Formula; Space group; Case; Method; Remark; Result
hcp iron; P63/mmc, hexagonal; (11-20) in-plane biaxial strain of -0.75%; PET-OMat-S (machine-learned potential); -; lowest optical-branch frequency at the BZ center (negative for an imaginary mode) 265.9 cm-1
GaSnIO6; P312; -; r²SCAN; -; E_form -1.0 eV/atom
tetragonal TaIrRhZn; I-4m2, tetragonal; -0.75% [001] uniaxial strain; PBEsol; -; "density of states within about 0.2 eV of the Fermi energy 0.286 states/eV per atom; mean Fermi velocity ⟨vF⟩ 7.127 10⁵ m/s; strain energy per atom 0.339 meV/atom; tension-positive uniaxial stress -1.285 GPa"
BaCuGaSi2; I-4m2; -; PET-OMat-S (machine-learned potential); -; lowest optical-branch frequency at the BZ center (negative for an imaginary mode) 52.20 cm-1
rhombohedral Ba2LaTaO6; R-3, rhombohedral; +1.6% [1-100] uniaxial strain; ωB97X; doubtful: the cells may differ in a second way, such as a distortion that only some of them made, so their differences needn't come from the stated change; computed minimum direct band gap 10.30 eV
half-Heusler TaIrSn; -; -; r²SCAN; -; E_form -0.6 eV/atom
MgBeSi2As4; I-4; -; PBEsol; doubtful; static k value 13
trigonal In3Ga3P4Sb2; P3m1, trigonal; sheared by +1.5% between the [11-20] and [1-100] axes; r²SCAN; -; lowest optical-branch frequency at the BZ center (negative for an imaginary mode) 27.75 cm-1
PdIn; Pm-3m; -; r²SCAN; -; mean atomic volume 18 Å3/atom
monoclinic Au6As3Te2Se; Cm, monoclinic; -; PBEsol; -; mean atomic volume 21 Å3/atom
orthorhombic Ti4ZnCoN2; Amm2, orthorhombic; -; r²SCAN; -; mean atomic volume 12 Å3/atom
Mn2FeGa; F-43m; -3% biaxial strain in the (001) plane, other dimensions held; HSE12; -; computed energy gap 0.0 eV